indium gallium oxide (amorphous, 1 In per 5 Ga), O atom (bonded to 2 In and 1 Ga; 1.73 Å from the defect) at interstitial H (charge +1; as a hydroxyl; nearest metals Ga at 2.3 Å, Ga at 2.4 Å, Ga at 2.5 Å, In at 3.1 Å and In at 3.2 Å)
functional: LAK on r2SCAN geometries
remark: such values missed their lab check; a learned potential made the glass
nuclear quadrupole coupling constant C_Q of ¹⁷O: -4.18 MHz

amorphous In-Ga-Zn oxide (In:Ga:Zn = 1:3:2), O atom (neighbours Ga at 1.80 Å (which has 4 O), Ga at 1.82 Å (3 O), In at 2.16 Å (6 O); 2.61 Å from the defect) at an O vacancy holding one H (charge +1; as H on metal; the missing O was bonded to 1 In and 2 Ga; nearest metals Ga at 1.9 Å, Ga at 1.9 Å, In at 2.7 Å, Zn at 3.4 Å and In at 3.5 Å)
functional: HSE06 on r2SCAN geometries
remark: such values missed their lab check; a learned potential made the glass
nuclear quadrupole coupling constant C_Q of ¹⁷O: 5.03 MHz
electric-field-gradient (EFG) asymmetry η: 0.53

amorphous InGaZnO$_{4}$, O atom (bonded to 1 In, 1 Ga and 2 Zn; 3.34 Å from the defect) at an O vacancy (charge +2; the missing O was bonded to 2 In and 1 Ga; nearest metals Ga at 2.4 Å, In at 2.5 Å, In at 2.5 Å, Ga at 3.0 Å and Zn at 3.1 Å)
functional: HSE06 on r2SCAN geometries
remark: such values missed their lab check; a learned potential made the glass
nuclear quadrupole coupling constant C_Q of ¹⁷O: -2.08 MHz

amorphous mixed oxide of indium, gallium and zinc in the atomic proportions 10:1:1, O atom (bonded to 3 In; 3.90 Å from the defect) at interstitial H (charge -1; as a hydroxyl; nearest metals In at 2.5 Å, In at 2.8 Å, In at 2.8 Å, Ga at 2.8 Å and Zn at 2.9 Å)
functional: LAK on r2SCAN geometries
remark: such values missed their lab check; a learned potential made the glass; it may ionize in a larger cell; metals trap two of the electrons, and in HSE06 such forms are almost never as stable as charge +1; includes a lasting rearrangement of the glass
nuclear quadrupole coupling constant C_Q of ¹⁷O: 4.07 MHz

amorphous In-Ga oxide (In:Ga = 3:1), O atom (bonded to 2 In and 1 Ga at 1.92 to 2.11 Å), defect-free, quenched sample 1
functional: r2SCAN with semicore states
remark: such values missed their lab check; a learned potential made the glass
nuclear quadrupole coupling constant C_Q of ¹⁷O: 6.25 MHz

amorphous mixed oxide of indium, gallium and zinc in the atomic proportions 2:1:1, O atom (bonded to 3 In and 1 Zn at 1.97 to 2.26 Å), non-defective cell, melt-quench realization 3
functional: DFT (r2SCAN)
remark: such values missed their lab check; a learned potential made the glass
nuclear quadrupole coupling constant C_Q of ¹⁷O: 1.93 MHz
electric-field-gradient (EFG) asymmetry η: 0.74

amorphous In-Zn oxide (In:Zn = 1:3), O atom (bonded to 1 In and 3 Zn; 1.82 Å from the defect) at an O vacancy (charge +2; the missing O was bonded to 2 In and 2 Zn; nearest metals In at 1.6 Å, Zn at 2.8 Å, In at 2.8 Å, Zn at 3.2 Å and Zn at 3.2 Å)
functional: LAK on r2SCAN geometries
remark: such values missed their lab check; a learned potential made the glass; includes a lasting rearrangement of the glass; the sign means little, as η is near 1
nuclear quadrupole coupling constant C_Q of ¹⁷O: 3.91 MHz

amorphous In-Ga-Zn oxide (In:Ga:Zn = 2:2:1), O atom (neighbours Ga at 1.95 Å (which has 6 O), In at 2.12 Å (5 O), Zn at 2.18 Å (5 O), In at 2.27 Å (5 O); 2.4 Å from the defect) at interstitial H (charge -1; as H on metal; nearest metals Zn at 1.8 Å, In at 1.8 Å, Ga at 2.5 Å, Ga at 3.1 Å and In at 3.2 Å)
functional: LAK on r2SCAN geometries
remark: such values missed their lab check; a learned potential made the glass; usually not the lowest form at this charge
nuclear quadrupole coupling constant C_Q of ¹⁷O: -2.71 MHz
electric-field-gradient (EFG) asymmetry η: 0.65

amorphous In-Zn oxide (In:Zn = 1:1), O atom (bonded to 4 In; to 3 In without the defect; 3.24 Å from the defect) at interstitial H (charge -1; as H on metal; nearest metals Zn at 1.6 Å, In at 1.9 Å, Zn at 2.4 Å, Zn at 2.7 Å and In at 2.8 Å)
functional: LAK on r2SCAN geometries
remark: such values missed their lab check; a learned potential made the glass; usually not the lowest form at this charge
nuclear quadrupole coupling constant C_Q of ¹⁷O: 3.50 MHz

amorphous mixed oxide of indium, gallium and zinc in the atomic proportions 1:1:4, O atom (bonded to 1 Ga and 3 Zn; 3.67 Å from the defect) at an O vacancy (charge +2; the missing O was bonded to 1 In, 1 Ga and 1 Zn; nearest metals Ga at 1.9 Å, In at 2.1 Å, Zn at 2.3 Å, Zn at 3.2 Å and Zn at 3.3 Å)
functional: LAK on r2SCAN geometries
remark: such values missed their lab check; a learned potential made the glass; includes a lasting rearrangement of the glass; the sign means little, as η is near 1
nuclear quadrupole coupling constant C_Q of ¹⁷O: -2.22 MHz

amorphous In$_{2}$O$_{3}$, O atom (bonded to 3 In at 2.03 to 2.15 Å), non-defective cell, melt-quench realization 3
functional: r2SCAN with semicore states
remark: such values missed their lab check; a learned potential made the glass
nuclear quadrupole coupling constant C_Q of ¹⁷O: 3.62 MHz

amorphous In-Ga-Zn oxide (In:Ga:Zn = 3:1:2), O atom (bonded to 3 In and 1 Zn; 3.63 Å from the defect) at an O vacancy holding one H (charge +1; as H on metal; the missing O was bonded to 1 In and 3 Zn; nearest metals Zn at 2.0 Å, In at 2.1 Å, Zn at 2.4 Å, Zn at 2.5 Å and Zn at 3.4 Å)
functional: DFT (r2SCAN)
remark: such values missed their lab check; a learned potential made the glass
nuclear quadrupole coupling constant C_Q of ¹⁷O: 1.19 MHz
electric-field-gradient (EFG) asymmetry η: 0.81